the gas-phase ion-pair formation e⁻ + SrS → Sr⁺ + S⁻ + e⁻ | CCSD(T)//ωB97X-D3(BJ) (remark: not checked against measurements) | thermochemical threshold energy at 0 K: 6.97 eV
individual Ta atom on the (110) surface of W | r²SCAN+rVV10 (remark: this method missed its lab check on metal adatoms) | adsorption energy from the free atom (negative if bound): -7.470 eV
amorphous HfO$_2$ with 6.7×10¹⁴ OH/cm², reaction O-H* + HfCp2Me2 → O-Hf(C5H5)2Me* + CH4 (HfCp2Me2 = bis(cyclopentadienyl)dimethylhafnium) at a full inhibitor layer of aniline (bound by aniline + OH* → C6H6N* + H2O; 4.2 per nm²), less one molecule per cell,, 1.19 nm² cell | ωB97M-V//r²SCAN+rVV10 (remark: not checked against measurements; a surface atom is drawn up, over an unknown barrier; one patch of a glass that a learned potential made) | reaction energy (from the separated reactants to the adsorbed products): -0.70 eV | reaction energy (from the separated reactants to the separated products): -0.76 eV
the reaction Ti(NH3)CpCl2* → Ti(NH2)CpCl2* + H* on N/Ti-terminated TiN(100) | harmonic transition-state theory on RPBE//rev-vdW-DF2 | log10 of the forward rate constant in s⁻¹ (200 °C): 2.2 | log10 of the forward rate constant in s⁻¹ (300 °C): 3.9 | log10 of the forward rate constant in s⁻¹ (400 °C): 5.0 | log10 of the backward rate constant in s⁻¹ (300 °C, per site at unit coverages): -0.3